{"compound": "Cr2IrNb3O12 (100)", "space_group": "No. 109", "system": "on: cation", "method": "r2SCAN+U", "NH3 adsorption energy at a metal or metalloid cation site [eV]": -2.62}
{"compound": "Th2S3-type Ti2O3", "space_group": "Pnma", "system": "(013) surface", "method": "r2SCAN+U", "NH3 adsorption energy at a metal or metalloid cation site [eV]": -1.05}